Formula, Symmetry, Theory, Remark, Excess enthalpy over a mechanical mixture of P63/mmc KBC and P63/mmc KGaC [meV atom⁻¹]
monoclinic K2GaBC2, "C2/m, #12", LDA, doubtful: it includes the strain energy of another functional's geometry, 103.3